Compound & Space group & System & Functional & Calculated widest gap in the density of states around E$_F$ [eV] & Calculated occupied-unoccupied gap [eV] & Maximum local spin moment [Bohr magnetons] \\
\hline
trigonal Br2 I4 Sn3 & P$\bar{3}$m1, trigonal & point defect Se$_{\mathrm{Br}}$, 25% Se doping & HSE06 & 0.953 & 0.143 & 0.384 \\